## Mo2HfVN4 in R3m
PBEsol results
electronic density of states near the Fermi level (within about 0.2 eV): 0.511 states/eV per atom
electron spin polarization in an energy window around EF: 11.96 %
max. atomic spin moment ms: 0.545 μB

## Ru3Ni3Ge2Si2 in Cm, +1% biaxial strain in the (010) plane
MS-PBEl results
electronic density of states near the Fermi level (within about 0.2 eV): 0.674 states/eV per atom